Calculated properties

interstitial S at the asymmetric 52.2° grain boundary (3 -4 0)/(2 -11 10) (Σ75) in bcc Mo, site ranked 13 of 93 from the most stable by a learned potential, 0.67 solute atoms per nm² by r²SCAN -> minimum S–Mo separation 2.29 Å, S solute Bader net charge -1.23 e, Voronoi polyhedron volume of the S impurity 13.2 Å3